First-principles data

| crystal | symmetry | system | theory | remark | result |
|---|---|---|---|---|---|
| Sc4Zn3Al | R-3m | neutral antisite Zn on the Sc sublattice (Zn_{Sc}) (8-fold site), calculated in a cell of 32 atoms | HSE03 | - | DOS near EF (about ±0.4 eV) 0.559 states/eV per atom |
| CaAl2Te4 | - | thin film exposing the (100) face, ca. 12 Å thick, in the ordered crystal's own setting, outermost Te sites occupied by S | MS-B86bl | - | IP 5.80 eV |
| Ti7VC4 | R3m | - | DFT-PBEsol | - | c33 292.4 GPa; c44 56.93 GPa; Voigt-Reuss-Hill Poisson ratio ν_VRH 0.291 |
| Sc3Si5 | P31m | neutral antisite Si on the Sc sublattice (Si_{Sc}), calculated in a cell of 24 atoms | DFT-HSE06 | doubtful: the average over energy may be far from the value at the Fermi level itself, and can even change the other way | DOS near EF (about ±0.4 eV) 0.288 states/eV per atom |
| PdNi5Te4Se4 | Imm2 | - | MACE-MPA-0 (machine-learned potential) | - | Hill-averaged shear modulus GH 21.90 GPa; Hill-averaged Young's modulus 60.34 GPa; max. Γ phonon freq. (computed cell) 225.8 1/cm; mixing energy relative to PdNi5Se8 and PdNi5Te8 in the F-43m structure 9.386 meV per atom; Voigt-Reuss-Hill Poisson ratio ν_VRH 0.378; longitudinal wave velocity of the polycrystalline aggregate 3.958 km/s |
| Mg3La3Ir2Au | P-62m | - | DFT-PBEsol | - | atomic volume 22.5 Å³ per atom |
| HfAg | P4/nmm | - | rev-vdW-DF2 | - | formation energy from the elements -0.12 eV per atom |
| HfTa2Rh3Zn6 | Cmm2 | - | DFT-PBEsol | - | atomic volume 14.8 Å³ per atom |